Computed values

compound; symmetry; system; theory; remark; result
amorphous multicomponent oxide with In, Ga and Zn cations in a mole ratio of 3:1:1; -; O atom (bonded to 3 In and 1 Zn at 2.00 to 2.53 Å), quenched, defect-free, sample ID 4; r2SCAN with semicore states; "such values missed their lab check; a learned potential made the glass"; ¹⁷O quadrupole coupling constant (C_Q) -2.13 MHz
gas-phase formation of Hf(HCOO)F₃ and HF from HfF₄ and HCOOH by protonolysis; -; -; r2SCAN-D4//ωB97X-D3(BJ); the same calculation in ωB97M-V missed its lab check on transition metals' reaction enthalpies; ΔH of reaction at 298 K 13.5 kJ/mol
amorphous InGaZnO4; -; one H2O molecule, at one cell's lowest site, centred 2.01 Å from the nearest atom of the undisturbed glass, closest contact H to O 1.46 Å; rev-vdW-DF2 on r2SCAN+rVV10 geometries; "not checked against measurements; a learned potential made the glass; for the intact gas, which may also react with the glass"; binding energy of the dissolved species in the host (free gas as zero, negative if bound) -0.10 eV
bare copper(111); -; "reaction HfCl4 → HfCl3* + Cl* at a full inhibitor layer of 3-hexyne (bound by hexyne → C6H9* + ½ H2; 2.7 per nm²), 1.48 nm² surface unit cell"; r2SCAN+rVV10; the inhibitors move aside, over an unknown barrier; "Bader charge of the reacting Cu atom at the transition state 0.10 e; Bader charge of the reacting Hf atom at the transition state 2.33 e; Bader charge of the reacting Cl atom at the transition state -0.65 e"
F-43m phase of InP with Si-for-P substitution at 6.25% of the P positions (doping level 1.2×10²¹ cm⁻³); -; ordered neutral dopants, r2SCAN+rVV10 lattice parameters of the pristine host, spin-orbit coupling neglected; DFT (r2SCAN); "not checked against measurements; the mass is rough, as the band is strongly mixed"; doped-to-undoped band velocity ratio at the Fermi surface, corrected for supercell band folding 1.03
a-Al₂O₃ (7.2 OH/nm²); -; "reaction [C6H6N]* + GaMe3 → Me* + [C6H6N]GaMe2 (GaMe3 = trimethylgallium) at a full inhibitor layer of aniline (bound by aniline + OH* → C6H6N* + H2O; 4.5 per nm²), 1.11 nm² surface unit cell"; rev-vdW-DF2//r2SCAN+rVV10; "not checked against measurements; one patch of a glass that a learned potential made; the slab has a lower form"; overall reaction energy, separated reactants to separated products 2.06 eV
atomic F adsorbed on Mo/N-terminated β-Mo2N(001); -; -; r2SCAN+rVV10//rev-vdW-DF2; the same calculation in rev-vdW-DF2 missed its lab check on binding energies; "harmonic Gibbs free energy of adsorption at 10 Pa and 200 °C -4.28 eV; harmonic Gibbs free energy of adsorption at 10 Pa and 300 °C -4.08 eV; harmonic Gibbs free energy of adsorption at 10 Pa and 400 °C -3.87 eV"
monoclinic HfO2; P21/c; C on O's site next to interstitial H, charge -1, at a 4-fold site of O, C1 symmetry, atom: the defect's C, with 1 H, 4 Hf and 3 O as neighbours; DFT (r2SCAN); -; "largest eigenvalue of the on-site force-constant matrix (all other atoms held fixed) 45.9 eV/Å²; on-site force constant along the intermediate principal axis (all other atoms fixed) 23.4 eV/Å²; on-site IFC (softest axis, other atoms fixed) 14.4 eV/Å²"
β-Si₃N₄(0001) (NH₂: 6.0 nm⁻², NH: 6.0 nm⁻²); -; band of the antisymmetric N-H stretch of weakly hydrogen-bonded NH2 bonded to Si (one mode per cell) at the reacting site after the step N-H* + SiH3(NiPr2) → N-SiH3* + HNiPr2, 1.5 nm² supercell; DFT (PBEsol); the product may have lower forms; bond length averaged over the stretching bonds 1.023 Å
the aqueous half-reaction [MoO2Cl2(H2O)2] + e⁻ ⇌ [MoOCl2(OH)2(H2O)]⁻; -; -; ωB97M-V/C-PCM//B3LYP-D4 with no outer waters and a literature proton hydration energy; the same calculation in ωB97M-V/SMD missed its lab check; standard-state reduction potential referenced to SHE 0.63 V
asymmetric Σ3 [1-10] tilt grain boundary with (22-1)/(001) boundary planes in fcc Al; -; -; PBEsol + Landauer transport; the same calculation in r2SCAN missed its lab check; "AR 0.222 fΩ m²; 1 − T̄ for electrons incident from the (22-1) grain (T̄ = mean transmission probability) 22.8 %; 1 − T̄ for electrons incident from the (001) grain (T̄ = mean transmission probability) 27.2 %; areal Landauer conductance 1.125 ×10¹⁵ S/m²"
isolated N₂ molecule on unsupported graphene with a V_6 pore (one hexagon removed) lined by 6 O atoms in place of C; -; -; r2SCAN+rVV10; r2SCAN+rVV10 missed its lab check on the few such cases measured; "energy of the penetration transition state with respect to the free gas 0.080 eV; ΔE_ads in the physisorption well (negative when bound) -0.130 eV; activation energy for permeation from the physisorbed state 0.211 eV"
h-BN-like GaN with 16.7% Lu substitution on the cation sublattice, layers constrained to be planar; -; epitaxial constraint: wurtzite-phase (0001), biaxial strain 0%, single quasirandom configuration, Ga₄₀Lu₈N₄₈; DFT (r2SCAN); not checked against measurements; "unit-cell parameter a 3.272 Å; lattice parameter c 5.116 Å"
S-site P in free-standing 1T-HfS₂ single layer; -; -; dielectric-dependent range-separated hybrid r2SCAN; "one charge is never the lowest in HSE06 (negative U); such values missed their lab check"; "(+/0) donor level above the valence band 1.10 eV; (+/0) donor level below the conduction band 1.95 eV; (+1/0) transition level referenced to vacuum -6.39 eV; (0/−) acceptor level above the valence band 1.22 eV; (0/−) acceptor level below the conduction band 1.83 eV; (0/-1) transition level referenced to vacuum -6.27 eV"
bixbyite indium(III) oxide; Ia-3, no. 206; Asᵢ migration, path: the lowest for long-range travel, charge +3; DFT (PBEsol); "a rival form or path lies close; not checked against measurements"; "lowest principal component of the activation elastic dipole tensor, transition state minus the orientation average of the ground state (positive if the crystal expands) -0.9 eV; middle eigenvalue of ΔP = P_saddle − ⟨P_ground state⟩, with ⟨ ⟩ the average over orientations (positive for lattice expansion) 5.6 eV; maximum eigenvalue of the elastic dipole difference P_saddle − ⟨P_gs⟩, with ⟨ ⟩ the average over orientations (positive = expansive) 8.6 eV"
N₂* → 2 N* on Al/Rh-terminated RhAl(110); -; -; RPBE//rev-vdW-DF2; a much lower path may exist; "forward barrier E_a,fwd, referenced to the adsorbed reactant 3.61 eV; transition-state level on the energy profile, with the gas-phase reactant as zero 3.45 eV"
reaction WHF₅⁺(g, rearranged) → WHF₄(g) + F⁺(g); -; -; ωB97M-V//ωB97X-D3(BJ); not checked against measurements; ΔE_diss(0 K) 12.79 eV
Ni in bcc W (at the Σ7 (321)[-111] STGB); -; on W sites, solute coverage 2.66 atoms/nm²; LAK + Landauer transport; "the same calculation in r2SCAN missed its lab check on pure metals' clean boundaries; the solute changed the boundary's structure; may not be converged"; "additional specific resistance due to the solute 0.31 fΩ m²; AR 1.68 fΩ m²; average reflection probability R 54.9 %; areal Landauer conductance 0.3265 ×10¹⁵ S/m²"
the reaction Ti(C2H5)Cl3* → Ti(C2H4)Cl3* + H* on Al-terminated γ-TiAl(110); -; -; harmonic transition-state theory on rev-vdW-DF2; "this method missed its lab check on barriers; further bonds break past the saddle"; "log10 of the forward rate coefficient in s⁻¹ at 200 °C 4.6; log10 of the forward rate coefficient in s⁻¹ at 300 °C 6.1; log10 of the forward rate coefficient in s⁻¹ at 400 °C 7.2; log10(k_rev/s⁻¹) at 300 °C, per site at unit coverages 6.2"
the second transition state in the aqueous cleavage of the Si-O bond of Si(OH)F2-OSiH3 (a cluster model of SiO2) by water (helped by H2PO4⁻); -; "3 further explicit waters, etchant at 1 mol/L, associative path; at this point: H transfer"; B3LYP-D4/C-PCM; -; "d(Si–O) for the bond to the leaving group 1.671 Å; imaginary frequency magnitude 616 cm-1"
dissociation of adsorbed SiBr₂Cl into SiBrCl* and Br* on Si-terminated Mo₃Si(110); -; -; harmonic transition-state theory on RPBE//rev-vdW-DF2; -; "log10 of the forward rate coefficient in s⁻¹ at 200 °C 10.2; log10 of the forward rate coefficient in s⁻¹ at 300 °C 10.7; log10 of the forward rate coefficient in s⁻¹ at 400 °C 11.0; log10(k_rev/s⁻¹) at 300 °C, per site at unit coverages 10.5"
non-crystalline In-Zn oxide of metal composition In:Zn = 1:2; -; "O atom (bonded to 4 Zn; 3.03 Å from the defect) at an O vacancy (charge +2; the missing O was bonded to 1 In and 3 Zn; nearest metals In at 2.3 Å, Zn at 2.4 Å, Zn at 2.5 Å, Zn at 2.7 Å and Zn at 3.3 Å)"; HSE06 on r2SCAN geometries; "such values missed their lab check; a learned potential made the glass"; ¹⁷O quadrupole coupling constant (C_Q) 2.52 MHz
bare ruthenium(0001); -; "MoO2Cl2 adsorbed on a full inhibitor layer of trimethoxy(propyl)silane (bound by Si(nPr)(OMe)3 → SiC6H15O3* + ½ H2; 1.9 per nm²), surface cell area 1.57 nm², p = 10 Pa"; transition-state theory on rev-vdW-DF2//r2SCAN+rVV10; "not checked against measurements; it binds more strongly between the inhibitors; the adsorbed precursor is ionized, so this holds only at about one per cell; with estimated vibrations"; log10 of the fractional coverage of physisorbed or chemisorbed intact molecules in equilibrium with the gas at 400 °C, not counting reactions -7.3
freestanding (101)-oriented monoclinic ZrO₂ (P21/c) thin film with a thickness of 3 cation layers; -; without adsorbed species; HSE06 on r2SCAN+rVV10 geometries; "not checked against measurements; it may have no barrier to the lower form; only metastable; the k-mesh can miss a band edge"; "mean IE of the two faces 7.63 eV; χ (mean of both faces) 2.67 eV; calculated band gap E_g (counting any surface states) 4.97 eV"